DFT-LDA predicts that HgIrF₆ (R3̄) has a ΔHf of -1.86 eV/atom.
DFT (PBEsol) gives Sc3Li4 (I4/mmm) a ΔHf of 0.14 eV/atom.
r2SCAN meta-GGA predicts that V4MoSi3 (I4/mcm) has a ΔHf of -0.55 eV/atom.
HSE06 hybrid DFT gives Ba₃IrO₆ (Fm3̄m) (remark: doubtful: it includes the strain energy of another functional's geometry) a ΔHf of -1.97 eV/atom.